First-principles data

## a-SiO2 with a surface OH coverage of 4.1 per nm², reaction [C4H10O3P]* + Ru(tmm)(CO)3 → [C4H10O3P]Ru(tmm)(CO)2* + CO (Ru(tmm)(CO)3 = tricarbonyl(trimethylenemethane)ruthenium) at a full inhibitor layer of butylphosphonic acid (bound by BuPO3H2 + OH* → PC4H10O3* + H2O; 3.4 per nm²), 1.45 nm² cell, gas at 10 Pa
transition-state theory on r²SCAN+rVV10 results
remark: not checked against measurements; one patch of a glass that a learned potential made; the slab has a lower form; with estimated vibrations
E_a,des of the gaseous product at 250 °C (Arrhenius): 0.32 eV
log10 of the product desorption prefactor in s⁻¹ (250 °C): 15.1
lg(k_des/s⁻¹) for gaseous product desorption, T = 250 °C: 12.0